r²SCAN+rVV10 predicts that I-42d CuBS2(101) on R-3c Al2O3(01-12) has a work of separation (WoS) of 0.758 J/m², a minimum atom–atom distance between film and substrate of 1.98 Å and an interfacial dipole energy of 0.855 eV.
HSE06 with r²SCAN's spin-orbit shift gives 1L-PtSeS/1L-Mo₀.₂₅W₀.₇₅Se₂ a calculated Eg(Mo₀.₂₅W₀.₇₅Se₂) of 1.74 eV and a calculated Eg(PtSeS) of 2.11 eV.
r²SCAN+rVV10 with HSE06 band edges predicts that Fd-3m magnesium orthogermanate (110)/F-43m boron arsenide (110) has a valence band offset of Mg₂GeO₄ with respect to BAs of -2.32 eV and a conduction band offset of Mg₂GeO₄ with respect to BAs of 1.17 eV.
r²SCAN+rVV10 with HSE06 band edges gives P-31m strontium metaantimonate (10-12)/I4/mmm barium peroxide (001) a valence band offset of SrSb₂O₆ with respect to BaO₂ of -1.92 eV and a conduction band offset of SrSb₂O₆ with respect to BaO₂ of -0.917 eV.